formula & space group & case & theory & remark & result \\
\hline
α-Ga2O3 & R-3c & P on Ga's site, neutral, 1e20 defects/cm³ & HSE06 (partly with r²SCAN force constants) + T-matrix and Boltzmann transport & the same calculation in r2SCAN missed its lab check & κ$_L$ (⊥ c, 300 K) 12.5 W/mK; lattice thermal conductivity along the c axis at room temperature 13.3 W/mK \\
beta-Si$_3$N$_4$ (0001) surface, 6.0 NH$_2$/nm² + 6.0 NH/nm² & - & reaction N-TaCl4* + NH3 → N-TaCl3(NH2)* + HCl (co-reactant's ligand exchange; following N-H* + TaCl5 → N-TaCl4* + HCl; the grafted Ta is bonded to one N of the surface; one surface proton has also moved), 1.50 nm² slab cell & RPBE//r²SCAN+rVV10 & r2SCAN+rVV10 missed its lab check on barriers; the saddle may be that of another motion & activation barrier relative to the adsorbed state 0.98 eV; transition-state energy relative to the separated reactants 0.59 eV; reverse activation energy from an intermediate 0.33 eV \\
gaseous CF3SO3H & - & name: trifluoromethanesulfonic acid & ωB97M-V//ωB97X-D3(BJ) & - & C 2p character of the excess-electron orbital in the fragmented anion 52 %; F 2p character of the excess-electron orbital in the fragmented anion 20 %; O 2p character of the excess-electron orbital in the fragmented anion 16 %; C 2s character of the excess-electron orbital in the fragmented anion 5 %; excess-electron orbital weight outside the occupied shells of the isolated atoms (dissociated anion) 6 %; RMS radius of the excess-electron orbital in the fragmented anion 1.5 Å \\
amorphous Ta2O5 & - & reaction Ta-O + HF → Ta-F + H-O of one molecule with one Ta-O bond, at one 2.06 Å bond picked for a low transition state, with the attacked Ta bonded to 5 O, and the leaving O to 2 Ta at an angle of 139° to the bond, at the transition state & r²SCAN+rVV10 & a learned potential made the glass; the attacked bond doesn't fully break & partial charge of the attacked tantalum from Bader analysis 2.92 e; Bader charge of the leaving oxygen -1.17 e; Bader charge on the F atom of the molecule -0.80 e; Bader charge of the transferred hydrogen 0.78 e \\